Calculated properties

| Formula | Case | Theory | Remark | Net Ir growth per cycle (100 °C) [atoms/nm²] |
|---|---|---|---|---|
| Ir thermal ALD (CpIr(C2H4)2/purge/HCOOH/purge) on Ir(211) | doses: 10 Pa for 2 s then 100 Pa for 10 s, with 5 s purges | a mean-field microkinetic model on r2SCAN+rVV10//rev-vdW-DF2 (worse than guessing on published processes) | this model missed its lab check; every site acts as a step edge in the model; the precursor already loosens a ligand as it lands; the model has no sink for the precursor's carbon, so any that stays limits growth; no growth of Ir, with solid C favoured; that may be false, as this functional puts deposition too far uphill; not yet steady | 0.033 |